Computed values

We ran DFT (LDA) on ZrNbSb (#139) (-1% biaxial strain in the (100) plane) and found that its electronic DOS in a window of about ±0.2 eV centered on the Fermi energy is 0.565 states/eV per atom. When La6AsP3Se2 (#5) is calculated with r2SCAN+SOC, the atomic volume is 28 Å3/atom. We ran DFT (LDA) on PdSi2 (#225) and found that its atomic volume is 16 Å3/atom. We ran AM05 on Ba4SbAs3O14 (#12) (remark: doubtful: it includes the strain energy of another functional's geometry) and found that its formation energy referenced to the Imma phases of Ba2Sb2O7 and Ba2As2O7 is -12.80 meV per atom. When AgCuPS4 (#82) is calculated with DFT-r2SCAN (remark: without LO-TO splitting), the highest-frequency Γ mode without LO–TO splitting is 532 cm⁻¹. When beta-tellurium trioxide (-3% biaxial strain in the (0001) plane, other dimensions held) is calculated with GLLB-SC, the calculated lowest direct band-gap energy E_dir is 3.509 eV. When Zr2Sn2PtS10 (#164) is calculated with DD-r2SCANH, the calculated band gap is 1.5 eV. We ran DFT-r2SCAN on Si2Ge3C (#44) (+1% biaxial strain in the (001) plane) and found that its cell parameter a is 3.718 angstrom, its lattice constant b is 11.23 angstrom, its lattice parameter c is 5.203 angstrom, its crystallographic density Dx is 4.374 g cm⁻³, its mean nearest-neighbour distance is 2.149 angstrom and its shortest center-to-vertex distance in the Ge coordination polyhedron is 2.006 angstrom.